DFT results

compound; symmetry; case; method; result
Ti35Ta; P-6m2; no spin; DFT (r2SCAN); volume 17.3 Å³ per atom
tetragonal SmTiNi; P4/nmm, No. 129; (001)-oriented surface; RPBE; adsorption energy of N by RPBE -1.70 eV
cubic CuBC4N4; P-43m, No. 215; -; hybrid DFT (HSE06); volume 16.1 Å³ per atom
tetragonal Ga4GeAs2Te; I-42m, No. 121; -; the study of doping limits (r2SCAN+rVV10, against HSE06's band edges); "n-type doping limit below the conduction-band bottom 0.52 eV; p-type doping limit above the valence-band top 0.11 eV"